First-principles data

| Crystal | System | Theory | Remark | Lower limit of the log10 uptake rate ratio (Cl-terminated Si/SiO2) at 400 °C | Lower limit of the log10 uptake rate ratio (Cl-terminated Si/SiO2) at 500 °C | Lower limit of the log10 uptake rate ratio (Cl-terminated Si/SiO2) at 600 °C | log₁₀ of the Cl-terminated Si to SiO2 uptake-rate ratio at 400 °C (upper limit) | log₁₀ of the Cl-terminated Si to SiO2 uptake-rate ratio at 500 °C (upper limit) | log₁₀ of the Cl-terminated Si to SiO2 uptake-rate ratio at 600 °C (upper limit) |
|---|---|---|---|---|---|---|---|---|---|
| Si(100)-(2×1), with one Cl on each dimer atom versus amorphous SiO2 with 4.1 OH per nm² | initial uptake of PCl3 with no inhibitor, precursor at 10 Pa | transition-state theory on HSE06-D3(BJ)//r²SCAN+rVV10 (no better than guessing on published processes) | r2SCAN+rVV10 missed its lab check on sticking probabilities; first steps on ideal surfaces, not a film's selectivity; one patch of a glass that a learned potential made; the limits are for a further step that takes 1 s or no time; the slab has a lower form; this approach missed its lab check on selectivity | -14.3 | -14.2 | -14.1 | -7.6 | -6.6 | -5.8 |